TlLi₂Sb [Fm3̄m] / r2SCAN / density: 6.487 g/cm3 / mean distance to the closest neighbouring atom: 3.046 Å / unit-cell edge length a: 7.035 Å / mean Tl-site bond distance (CN = 8): 3.046 Å
GaAl₂As₂Sb [I4̄m2] / PET-OMAD-S+D3(BJ) (machine-learned potential) / cell volume per atom: 24.1 Å³ per atom